transition-state theory on RPBE//r2SCAN+rVV10 gives the reaction O-BCl2* + H2O2 → O-BCl(OOH)* + HCl (co-reactant's ligand exchange; following O-H* + BCl3 → O-BCl2* + HCl; the grafted B is bonded to one O of the surface) on low-cristobalite SiO<sub>2</sub>(101) carrying 4.9 single (Q³) SiOH groups per 100 Å² (1.63 nm² cell) (remark: r2SCAN+rVV10 missed its lab check on barriers) a log10 of the rate of crossing the barrier in s⁻¹ (from the gas at 1 Torr, per free site, 100 °C) of -2.4, a log10 of the rate of crossing the barrier in s⁻¹ (from the gas at 1 Torr, per free site, 200 °C) of -2.0, a log10 of the rate of crossing the barrier in s⁻¹ (from the gas at 1 Torr, per free site, 300 °C) of -1.7 and a log10 of the rate of crossing the barrier in s⁻¹ (from the gas at 1 Torr, per free site, 400 °C) of -1.5.